First-principles data

compound; symmetry; functional; average imaginary part of the interband relative permittivity (800–2500 nm)
IrNbZn; P-62m, #189; r²SCAN; 28
CuLaNiSn2; P4/nmm, #129; r²SCAN; 22
BaMgPdSn2; I-4m2, #119; r²SCAN; 15
Th2RuSe; R-3m; r2SCAN+rVV10; 22